| Compound | System | Functional | V/N_cation [Å³] | c/a ratio | σin-plane, mean (+ tensile, − compressive) [GPa] |
|---|---|---|---|---|---|
| h-BN-like Al0.67Sc0.33N with 8.33% B substitution on the cation sublattice, layers constrained to be planar | lattice-matched in plane to wurtzite (0001), biaxially strained by -2%, one SQS supercell (Al28Sc16B4N48) | r2SCAN+rVV10 | 20.81 | 1.494 | -23.1 |